Calculated properties

| crystal | space group | system | functional | result |
|---|---|---|---|---|
| Al2ZnB2ON4 | C2/m, monoclinic | - | r²SCAN | calculated density 4.00 g/cm³; ΔE vs. competing phases 278 meV per atom; energy of cohesion 5.58 eV per atom |
| Pd9V2Ti | P-3m1, trigonal | double counting: fixed, bands: pbesol, kelvin: 600 | PBEsol+DMFT at 600 K with a fixed double counting, paramagnetic | DMFT bandgap Eg in the PM phase 0.0 eV; effective mass enhancement from dynamical mean-field theory 2.50; γ_DMFT per f.u. 169.7 mJ/(mol K²); max. long-lived local moment mz (DMFT, PM phase) 1.79 μ_B; largest equal-time local moment ⟨m_z²⟩^(1/2) from dynamical mean-field theory (DMFT) 2.47 μ_B |
| AgIr2O5 | Pmma | - | r²SCAN | formation energy per atom -0.73 eV per atom |
| PtSr5C2S2 | Pmmm, orthorhombic | - | r²SCAN | maximum local magnetic moment 0.05 μ_B; μ_0M_s 0.00 T; magnitude of the spin polarization at the Fermi level 0.00 % |